[r2SCAN+rVV10] methylated amorphous SiO2 (a model of SiOCH), with 2.8 Si-CH3 and 1.4 OH per nm², carrying the product of O-H* + Ru(C6H6)(chd) → O-Ru(C6H6)(chd·H)*, H2 adsorbed, surface cell area 1.45 nm² (remark: not checked against measurements; one patch of a glass that a learned potential made; the slab may have a lower form): adsorption energy of the intact molecule, negative when bound = -0.07 eV